First-principles data

compound	system	functional	outward normal displacement of Ti at t = 109.36 fs [angstrom]	outward normal displacement of Ti at t = 137.43 fs [angstrom]	outward normal displacement of Ti at t = 171.11 fs [angstrom]
(100) surface of TiN, bare before 5.6 N per nm² were replaced by O	recoil ejection of Ti from the surface, kick along the outward normal to Ti, 3 Ti-N and 2 Ti-O bonds to the surface, 0.27 Å below the highest atom, 0.71 nm² cell at 0 K, one trajectory at 7.839 eV recoil	r2SCAN molecular dynamics	3.53	4.00	4.50